At the PBE level, orthorhombic ordered Ge₀.₅Si₀.₅O₂ [Cmmm] (+0.5% biaxial strain in the (100) plane) shows a length of lattice vector a of 6.116 angstrom, a unit-cell parameter b of 6.233 angstrom, a lattice parameter c of 2.815 angstrom, a mass per unit volume of 5.099 g/cm^3, a ⟨dNN⟩ of 1.827 angstrom and a minimum first-shell distance around O of 1.817 angstrom.
According to PET-OMat-S (machine-learned potential), CoNiCuAl3 [P4mm] has a bulk modulus B0 of 145 GPa.
At the HSE06@PBE level, zinc-blende AlP [F-43m] shows a calculated bandgap energy of 2.31 eV. When it is measured, the band gap is 2.42 eV (298 K).
According to SCAN, PbZrO3 [P4mm] has a calculated bandgap energy of 2.47 eV.
According to PBE, ScGaAlN3 [I4mm] (-1.5% uniaxial strain along [110]) has a hole conductivity effective mass (directional harmonic mean) of 0.319 mₑ, an E_strain of 1.952 meV/atom and a longitudinal stress in uniaxial tension (+) or compression (−) of -4.130 GPa.
At the AM05 level, tetragonal LaCuOSe [P4/nmm] (remark: doubtful: the result may have an error that comes from the set-up or the analysis) shows a me* of 0.25 mₑ.
According to PET-OMat-S (machine-learned potential), rhombohedral Li₂SnWTe₆ [R3] has a minimum optical phonon frequency ω_min at the Γ point (imaginary modes negative) of 35.79 cm^-1.
According to revPBE, tetragonal NbSF₂ [P4/mmm] (-4.5% biaxial strain in the (001) plane, other dimensions held) has a density of states within about 0.2 eV of the Fermi energy of 0.410 states/eV per atom, an average electron speed at the Fermi level of 5.478 10⁵ m/s, an E_strain of 75.73 meV/atom and a mean in-plane stress (negative in compression) of -15.40 GPa.
According to PBE, TiTaSi4 [F222] (at 16 GPa) has a maximum distance from Ti to its first-shell neighbors of 3.143 angstrom and a ΔV/V of -7.998 %.
According to PET-OMat-S (machine-learned potential), cubic Ir₃MnN [Pm3̄m] (remark: not the ground state) has a bulk modulus B0 of 224 GPa.
At the RPBE level, Sb2TaMoO8 [I-4] shows a calculated bandgap energy of 0.00 eV.
At the HSE06 level, rhombohedral MnSbS₃ [R3̄] (-2.4% biaxial strain in the (0001) plane, other dimensions held) shows a calculated smallest valence-to-conduction band gap at the same k-point of 1.157 eV and a largest on-site spin moment of 3.280 μB.
At the AM05 level, tetragonal ordered Sn₀.₂₅Si₀.₇₅ [P4̄m2] shows a bulk modulus B0 of 74 GPa.
According to PET-OMAD-S (machine-learned potential), Au3Cd [Pm-3m] (at 6 GPa) (remark: without LO-TO splitting) has an ω_max(Γ) of 164 cm^-1.
At the PBE level, hexagonal ordered Sn₀.₅Si₀.₅C [P6₃mc] shows a heat of formation of 0.41 eV per atom.
At the PBE+D3(BJ) level, fluorite-type SiO₂ [Fm3̄m] shows an energy per atom referenced to the P3221 structure of 999.9 meV/atom.